Calculated properties

According to HISS, neutral antisite Si on the Ir sublattice (Si_Ir) (site 1 of 3) in CoIr3La2Si4 (P-4m2, #115) (30 atoms/cell) has an electronic density of states near the Fermi level (within about 0.4 eV) of 0.262 states/eV per atom.
According to PET-OMat-S (machine-learned potential), Y3Sb2Te (P-3m1, #164) has a stiffness matrix element C44 of 47.28 GPa, a ν (Hill average) of 0.275, a longitudinal wave velocity of the polycrystalline aggregate of 4.158 km/s, a polycrystalline transverse sound velocity of 2.318 km/s and a Debye temperature from elastic constants of 247.9 K.
At the PBEsol level, RbSbF3Br (010) (P-1, #2) (thickness t = 13.6 Å) shows a surface formation energy of 0.2 J/m².
According to LDA, In2NiPd (110) (Fm-3m, #225) (thickness t = 9.0 Å) (remark: doubtful: it includes the strain energy of another functional's geometry) has a surface formation energy of 1.1 J/m².
At the r2SCAN level, a W dopant on a Mo site (W_Mo) (site 2 of 3) in RhIr4Mo5 (P4/mmm, #123) (with 4% tungsten) shows a lattice parameter a of 2.749 Å, a c lattice constant of 19.46 Å, an average distance from the dopant site to its 12 nearest neighbors of 2.754 Å and an atomic volume change ΔΩ/Ω0 of 0.003 %.
At the r2SCAN level, an Y dopant on a Hf site (Y_Hf) (site 1 of 2) in Hf3Sr2BaO9 (P4/mmm, #123) (site fraction 1/6) shows a lattice parameter a of 4.173 Å, a c lattice constant of 12.56 Å, an average distance from the dopant site to its 6 nearest neighbors of 2.179 Å and an atomic volume change ΔΩ/Ω0 of 2.884 %.
At the PET-OMat-S (machine-learned potential) level, InAgMg2S4 (I-42m, #121) shows an E_form of -0.9 eV atom⁻¹.
According to r2SCAN, an As dopant on a Se site (As_Se) (site 3 of 3) in ZnCd5S3Se3 (R3, #146) (site fraction 1/12) has a total spin moment per cell of 1 μ_B and a highest spin moment of any atom of 0.280 μ_B.
At the PBEsol+DMFT level, CuSr2O2ClI (I4mm, #107) shows a largest long-lived d-shell local moment in the paramagnetic state of 0.820 μ_B and a maximum short-time (τ = 0) d-shell moment of 0.925 μ_B.
At the HSE06 level, Ca3SiO5 (tricalcium silicate) (P63mc, #186) shows a lattice parameter a of 7.191 Å and a c lattice constant of 5.495 Å.
At the r2SCAN+SOC level, the neutral Pb vacancy (V_Pb) (site 3 of 4) in Pb3SSe2 (P-1, #2) (24-atom host supercell, chemical potentials taken from the elemental phases) (remark: doubtful: it includes the strain energy of another functional's geometry) shows a ΔEf of 2.1 eV.
According to SG4, InNbTaC (11-20) (P-6m2, #187) (thickness t = 7.9 Å) (remark: doubtful: it includes the strain energy of another functional's geometry) has a surface formation energy of 2.6 J/m².